DFT results

| Crystal | Space group | Case | Method | Remark | Result |
|---|---|---|---|---|---|
| NaAlP2S6 | C2 | - | r²SCAN+rVV10 | - | atomic volume 21 Å³ per atom |
| monoclinic BiSnI₅ | No. 12 | - | a fit to the RPA's screening (on r²SCAN's bands) | - | range-separation parameter 1.11 Å⁻¹ |
| monoclinic Bi₂MgS₄ | No. 12 | (001) surface plane | r2SCAN | - | ionization energy 5.6 eV |
| cubic hafnium ditelluride | No. 227 | (111) surface plane | r²SCAN+rVV10 | - | E_surf 0.7 J/m^2 |
| rhombohedral Sr₃MgCdAs₂Se₂ | No. 160 | - | r²SCAN+rVV10 | - | compression modulus 51 GPa |
| orthorhombic Ca₃Cu₁₂PdO₁₆ | No. 42 | - | HSE06 | - | formation energy -1.0 eV per atom |
| CaMgSe2 | Fd-3m | - | G0W0@r²SCAN (with r²SCAN's spin-orbit coupling added) | - | theoretical lowest direct G₀W₀ quasiparticle gap including SOC 4.16 eV; theoretical minimum direct gap minus fundamental gap from G0W0 with spin-orbit coupling 0.00 eV |
| orthorhombic Ni(BF₄)F | No. 62 | - | r²SCAN+U+rVV10 | - | compression modulus 29 GPa |
| monoclinic ordered Hf₀.₅Zr₀.₅I₄ | No. 5 | - | an optimally tuned hybrid (PBE-based, with a spin-orbit correction) | - | theoretical Eg^dir − Eg (optimally tuned hybrid) 0.12 eV |
| cubic PbIr₂S₄ | No. 227 | (110) surface plane | r2SCAN | may be polar | E_surf 0.6 J/m^2 |
| LiAlO2 | Fd-3m | - | r2SCAN | - | compression modulus 170 GPa |
| pyrophanite (manganese(II) titanate) | - | - | r²SCAN+U | - | theoretical Eg^dir 2.70 eV |
| orthorhombic MgPt₉Au₄ | No. 65 | (010) surface plane | r2SCAN | - | E_surf 1.1 J/m^2 |
| tetragonal LiCuGaAlS₄ | No. 82 | (102) surface plane | r²SCAN+rVV10 | - | E_surf 0.8 J/m^2 |
| Ca4Ga | Pbcm | - | r2SCAN | the magnetic order is undecided | total magnetic moment per atom 0.2 μ_B/atom |
| tetragonal Mg₄MnTe₅ | No. 82 | - | r²SCAN+rVV10 | the magnetic order is undecided | total magnetic moment per atom 0.5 μ_B/atom |
| monoclinic ordered Hg₀.₇₅Zn₀.₂₅F | No. 14 | - | r²SCAN+rVV10 | - | mass density 9.62 g/cc; ΔE vs. competing phases 28 meV/atom; cohesive energy of the solid 2.58 eV per atom |
| trigonal Zr₆Al₆Sn₂C₉ | No. 164 | - | r²SCAN+rVV10 | - | atomic volume 14 Å³ per atom |
| cubic Hf₂ReZn | No. 225 | - | PBEsol | - | total magnetic moment per atom 0.0 μ_B/atom |
| orthorhombic TaPtAl | No. 63 | - | r2SCAN | - | mass density 14.36 g/cc; cohesive energy of the solid 6.47 eV per atom; density of states at the Fermi level 0.43 per eV per atom |
| cubic TaPtGa | No. 216 | - | r2SCAN | - | atomic volume 18 Å³ per atom |
| cubic U₄Ru₇Ge₆ | No. 229 | - | r2SCAN | - | total magnetic moment per atom 0.4 μ_B/atom |
| tetragonal Pb₂ZrO₄ | No. 135 | - | HSE06 | - | theoretical E_gap 3.3 eV |
| trigonal Li₇Hf₁₄N₁₈ | No. 147 | - | r2SCAN | - | compression modulus 158 GPa |